Σ3 (111)[1-10] symmetric tilt grain boundary in CsCl-type RhAl / r2SCAN + Landauer transport (remark: this method missed its lab check on pure metals' clean boundaries; may not be converged) / area-specific resistance: 1.15 fΩ m² / ⟨R⟩, average electron reflection probability: 32.5 % / Landauer conductance divided by cross-sectional area: 0.2837 ×10¹⁵ S/m²
wurtzite AlN (P63mc), Zr on Al's site, neutral, 1 unpaired electron / r2SCAN meta-GGA / Zr–N interatomic distance (2 closest N neighbours): 2.06 Å / Zr–N distance (3rd nearest N atom): 2.13 Å / Zr–N distance (4th nearest N atom): 2.22 Å
Mo(NMe2)4 adsorbed on TiN(111), with a full layer of O in the places of the next N, and H on one O in three, undissociated, 1.08 molecules/nm² / vdW-DF2 (remark: not checked against measurements; an idealized termination; at best metastable, as a reacted form is lower in r2SCAN+rVV10) / adsorbate binding energy E_b (more negative = stronger binding): -1.01 eV
gaseous MoO2Cl2(NHMe2), name: dichloro(dimethylamine)dioxomolybdenum / ωB97M-V//ωB97X-D3(BJ) / contribution of chlorine 3p atomic orbitals to the molecular orbital that loses an electron on vertical ionization: 95 % / r_rms (ionized orbital, vertical ionization): 2.0 Å
rutile TiO2 with 2 Ti replaced by Y and 1 oxygen vacancy in a supercell of 8 formula units, lowest-energy configuration found, (110) film under +2% biaxial strain, space group Imm2, ideal rutile axes with a ≤ b / GGA-PBEsol (remark: not checked against measurements; for one orientation of the dopants; undoped rutile TiO2 comes out much too soft; includes local shifts around the defects) / mean polar displacement Δ_Ti along a: 0.075 Å / mean Ti polar displacement along the b axis: 0.075 Å / average polar shift of Ti in the c direction: 0.000 Å / P_ion (formal charges): 9.9 μC/cm2
the gas-phase reaction Al(CH3CH(CH2)CH3)2Cp → AlCp + CH3CH(CH3)CH2CH2CH(CH3)CH3 / ωB97M(2)//PBE0-D3(BJ) (remark: not checked against measurements) / reaction enthalpy at 298 K: 20.8 kJ mol⁻¹
quartz (silicon dioxide) (P3221, #154), missing oxygen atom next to aluminum at the silicon position (v_{O}–Al_{Si}), charge-state-specific ground-state geometry / HSE06 hybrid DFT (remark: not checked against measurements) / relaxation volume in charge state +1 with the Fermi level at the valence band maximum: 6.2 Å3 / relaxation volume for q = +1, E_F at the CBM: 23.0 Å3 / ∂E^f/∂ε_biax, (001) plane, tensile ε > 0, q = +1, E_F = VBM: -26 meV/% / strain sensitivity of the defect formation energy under [100] uniaxial tensile stress, signed minimum over orientations (q = +1, Fermi level at VBM): -22 meV/% / max ∂E_form/∂ε for [100] uniaxial stress, tension positive, maximum taken over orientations, charge state q = +1, ε_F = VBM: -6 meV/%
interstitial nitrogen just below the silicon-terminated (111) surface of C54-phase TiSi2, axes a < b < c, the most weakly bound atom of an adsorbed layer of 4.4 N atoms/nm² (3 per cell), with the others left on the surface, most stable site up to 2.15 Å deep / rev-vdW-DF2 (remark: this method missed its lab check on pure metals; the clean surface is partly reconstructed) / energy relative to adsorbed N: 1.02 eV
hydrolytic cleavage of the silicon–oxygen bond of the SiO2 model compound Si(OH)3-OSi(OH)3 by H3O⁺ in aqueous acid, associative attack at 1 molar etchant, with 4 more water molecules included explicitly / ωB97M-V/C-PCM//B3LYP-D4 (remark: this method missed its lab check; probably too high, as the hydronium must stay beside the bond) / G(product complex) − G(separated reactants) at 25 °C: 43.3 kJ mol⁻¹
O dangling bond (backed by one Si) with F in place of the O near the interface of SiO2 on Si0.75Ge0.25(110) strained to Si, at a depth of 5.8 Å in amorphous SiO2 from interface 1 / HSE06 hybrid DFT (remark: one site in one model) / net spin magnetic moment in charge state 0: 0.00 μ_B / minimum bond length at the F atom (F–Si bond), charge state 0: 1.576 Å / net atomic charge on the F atom from IAO population analysis, charge state 0: -0.54 e
bare W(110), (1-ethyl-1,4-cyclohexadiene)(ethylbenzene)ruthenium adsorbed, 1.13 nm² cell / transition-state theory on optB88-vdW//r2SCAN+rVV10 (remark: not checked against measurements; crowded by its periodic images; the adsorbed molecule has a nearly broken bond) / Arrhenius activation energy E_a,des for desorption of the intact molecule, T = 250 °C: 4.70 eV / log10 of the rate constant for non-dissociative desorption in s⁻¹ at 150 °C: -35.0 / log10 of the rate constant for non-dissociative desorption in s⁻¹ at 250 °C: -24.3 / log10 of the rate constant for non-dissociative desorption in s⁻¹ at 350 °C: -17.0 / log10 of the rate constant for non-dissociative desorption in s⁻¹ at 450 °C: -11.8
cubic OsAl intermetallic (Pm-3m, #221), chlorine at the osmium position (Cl_{Os}) / r2SCAN meta-GGA (remark: not checked against measurements) / E_f − E_f,min for Cl sites, Os-rich limit bounded by zero native defect formation energy: 0.00 eV / E_f − E_f,min for Cl sites, Al-rich limit bounded by zero native defect formation energy: 0.00 eV / relative formation energy of Cl (most stable site = 0) at chemical potentials midway between the two limits: 0.00 eV
(10-15) twin plane in WC-type WC / RPBE (remark: not checked against measurements; a lower structure may exist) / work of separation: 5.43 J/m2
gas-phase reaction MoH2Cp2 → MoH2Cp + Cp / optB88-vdW//PBE0-D3(BJ) (remark: not checked against measurements; a ground state's spin is unsure) / reaction enthalpy at 298 K: 495.9 kJ mol⁻¹
one H2 molecule on free-standing monolayer h-BN with a ten-atom hole (two fused rings) whose 8 rim atoms each carry one H, relaxed defect has out-of-plane asymmetry, one face labeled upper, at the transition state for passing through it / r2SCAN+rVV10 / height of its centre of mass above the sheet's mid-plane: 0.02 Å / lateral dist. from CoM to defect center: 0.29 Å / acute angle between the molecule's axis and the sheet's normal: 29 degrees / charge carried by the molecule according to Bader partitioning: 0.00 e / shortest distance from the molecule's H to the sheet's H: 2.15 Å / H-H bond length in the molecule: 0.743 Å
the gas-phase reaction GaCl3(OH2) → GaCl3 + H2O / a collision-limit estimate on ωB97M(2)//PBE0-D3(BJ) (remark: not checked against measurements) / log₁₀ of the upper-bound high-pressure-limit rate coefficient in s⁻¹ at 200 °C: 7.9 / log₁₀ of the upper-bound high-pressure-limit rate coefficient in s⁻¹ at 300 °C: 9.3 / log₁₀ of the upper-bound high-pressure-limit rate coefficient in s⁻¹ at 400 °C: 10.3